r2SCAN gives Ge3Zr2 (Fdd2) an enthalpy of formation of -0.61 eV atom⁻¹.